Task: estimate the hybrid DFT (HSE06) result for TaTiN [P31m] (remark: doubtful: it includes the strain energy of another functional's geometry).
Answer: formation energy from the elements -1.26 eV per atom

Q: What does DFT-LDA give for monoclinic ordered SnPbS0.5TeSe0.5 [Pm, monoclinic]?
A: The formation energy from the elements is -0.37 eV per atom.

Task: estimate the hybrid DFT (HSE06) result for ZnN6 [C2] (remark: doubtful: two programs disagree under PBEsol).
Answer: formation energy from the elements 0.48 eV per atom
Measurements on ZnN6 (phase not stated) find a formation enthalpy of 52 kcal/mol (298.15 K).

Task: estimate the DFT (PBEsol) result for rhombohedral In1 N1 Ti2 [R3m, rhombohedral].
Answer: formation energy from the elements -1.20 eV per atom